* W2FePt9 (P4/mmm, No. 123): HSE electronic density of states near the Fermi level (within about 0.4 eV) 0.534 states/eV per atom, spin polarisation in the vicinity of the Fermi level -71.30 %, largest atomic spin magnetic moment 3.707 Bohr magnetons
* La4LuZr3Bi2Sb2 (C2, No. 5): HSE12s electronic density of states near the Fermi level (within about 0.4 eV) 1.079 states/eV per atom
* Sc4NiIn3 (P4/mmm, No. 123), ferromagnetic: r²SCAN electronic density of states near the Fermi level (within about 0.4 eV) 0.575 states/eV per atom, spin polarisation in the vicinity of the Fermi level 16.97 %, largest atomic spin magnetic moment 0.320 Bohr magnetons
* MgIn2SiSn2 (Ibam, No. 72), with the lattice vectors of MgIn2GaSn2: LDA electronic density of states near the Fermi level (within about 0.4 eV) 0.385 states/eV per atom
* Sc6SnGeSe4 (C2/m), on the lattice of Sc6SnGeS4: GGA-PBEsol electronic density of states near the Fermi level (within about 0.4 eV) 0.527 states/eV per atom
* TiW3S4Se4 (P3m1, No. 156): rVV10 electronic density of states near the Fermi level (within about 0.4 eV) 0.160 states/eV per atom, Hill shear modulus 29.54 GPa, VRH Young's modulus 74.53 GPa, elastic constant C11 177.2 GPa, elastic constant C12 47.87 GPa, elastic constant C13 13.02 GPa
* Ti3IrCo2 (P-3m1), +3% uniaxial strain along [1-100]: TASK electronic density of states near the Fermi level (within about 0.4 eV) 0.548 states/eV per atom, spin polarisation in the vicinity of the Fermi level 54.28 %, largest atomic spin magnetic moment 1.684 Bohr magnetons
* Ta3RhCo4Ir4 (P2/m): GGA-PBEsol electronic density of states near the Fermi level (within about 0.4 eV) 0.738 states/eV per atom
* CoNiV2Sb4 (P-3m1, No. 164): GAM electronic density of states near the Fermi level (within about 0.4 eV) 0.802 states/eV per atom
* Fe2Pd3Au (P4/mmm, No. 123), nonmagnetic calculation: GGA-PBEsol electronic density of states near the Fermi level (within about 0.4 eV) 1.873 states/eV per atom
* Np3Se4 (I-43d), +2.4% uniaxial strain along [001]: GGA-PBEsol electronic density of states near the Fermi level (within about 0.4 eV) 2.596 states/eV per atom, spin polarisation in the vicinity of the Fermi level 96.50 %, largest atomic spin magnetic moment 3.780 Bohr magnetons, ΔE vs. the undeformed cell 5.287 meV/atom, σ (uniaxial, tension positive) 3.108 GPa
* VTaS4 (P2/c): v2-sregTM electronic density of states near the Fermi level (within about 0.4 eV) 0.648 states/eV per atom
* MnGa2Al6 (P-6): GGA-PBEsol electronic density of states near the Fermi level (within about 0.4 eV) 0.400 states/eV per atom, energy measured from that of the P-62m ordering with an unlike-pair fraction of 0% 64.84 meV/atom
* LaIrSi (P2_13, No. 198), under an applied pressure of 2 GPa: AM05 electronic density of states near the Fermi level (within about 0.4 eV) 0.403 states/eV per atom
* Mg2GdAu (I4/mmm, No. 139): HSE electronic density of states near the Fermi level (within about 0.4 eV) 0.285 states/eV per atom, Hill shear modulus 28.28 GPa, VRH Young's modulus 73.62 GPa, maximum phonon frequency at Γ (simulation cell) 262.0 cm⁻¹, largest atomic spin magnetic moment 7.324 Bohr magnetons, Hill-averaged Poisson ratio 0.301
* Ge3Bi2Te6 (R3m): LDA electronic density of states near the Fermi level (within about 0.4 eV) 0.233 states/eV per atom
* InB2P3 (P6_3/m, No. 176): HSE electronic density of states near the Fermi level (within about 0.4 eV) 0.129 states/eV per atom
* HfTa3SiC2 (Cmcm): HSE electronic density of states near the Fermi level (within about 0.4 eV) 0.292 states/eV per atom
* Ti3C2Si MAX phase: HSE electronic density of states near the Fermi level (within about 0.4 eV) 0.250 states/eV per atom
* Ge7Si6C (R3m, No. 160): r²SCAN electronic density of states near the Fermi level (within about 0.4 eV) 0.057 states/eV per atom
* PtPd3Fe4 (I4/mmm, No. 139), ferromagnetic: LDA electronic density of states near the Fermi level (within about 0.4 eV) 0.838 states/eV per atom, spin polarisation in the vicinity of the Fermi level -41.78 %, largest atomic spin magnetic moment 2.810 Bohr magnetons
* C16H8Br8GaS4Se8 (C2/c): rVV10 electronic density of states near the Fermi level (within about 0.4 eV) 0.073 states/eV per atom
* ordered Ta0.5Nb0.5Co2 (P6_3mc, No. 186), ferromagnetic: GGA-PBEsol electronic density of states near the Fermi level (within about 0.4 eV) 1.453 states/eV per atom, spin polarisation in the vicinity of the Fermi level -2.84 %
* ordered Hf0.25Zr0.75Si2 (Cm, No. 8), Cm configuration: GGA-PBEsol electronic density of states near the Fermi level (within about 0.4 eV) 0.263 states/eV per atom
* TaNb2Mo3 (I4/mmm, No. 139): r²SCAN+SOC electronic density of states near the Fermi level (within about 0.4 eV) 0.695 states/eV per atom
* Mn2FeNi9 (P-3m1): r²SCAN electronic density of states near the Fermi level (within about 0.4 eV) 0.513 states/eV per atom, spin polarisation in the vicinity of the Fermi level -36.93 %, largest atomic spin magnetic moment 3.623 Bohr magnetons
* Pd9AgBi2 (P4/mmm), at 4 GPa: HSE electronic density of states near the Fermi level (within about 0.4 eV) 0.372 states/eV per atom
* Y4CoIrPd (P2/m): r²SCAN electronic density of states near the Fermi level (within about 0.4 eV) 0.526 states/eV per atom, Hill shear modulus 35.62 GPa, VRH Young's modulus 94.28 GPa, Hill-averaged Poisson ratio 0.323, polycrystalline P-wave velocity 4.238 km/s, shear sound speed (polycrystalline) 2.166 km/s
* C4H2N2Te4 (P2_1/c, No. 14), under an applied pressure of 4.5 GPa: rVV10 electronic density of states near the Fermi level (within about 0.4 eV) 0.274 states/eV per atom
* Hf3NbSe8 (P-6m2, No. 187): LDA electronic density of states near the Fermi level (within about 0.4 eV) 0.463 states/eV per atom
* LaCu4Sn2 (I4/mcm, No. 140): HSE electronic density of states near the Fermi level (within about 0.4 eV) 0.225 states/eV per atom, Hill shear modulus 40.11 GPa, VRH Young's modulus 105.0 GPa, elastic constant C11 150.9 GPa, elastic constant C12 60.74 GPa, elastic constant C13 47.18 GPa
* Ti2Ni12Si7 (P-3, No. 147): HSEsol electronic density of states near the Fermi level (within about 0.4 eV) 0.395 states/eV per atom